ZrMoP4 [Cm]
functional: r2SCAN
total magnetic moment per atom: 0.00 μ_B/atom